{"formula": "adsorbed Mo monomer at a type-B step (triangular microfacet) on Cu(111)", "xc": "r2SCAN+rVV10", "remark": "the adatom is metastable, as it's lower once it enters or rearranges the surface", "energy at the lower step edge relative to the terrace [eV]": -0.810}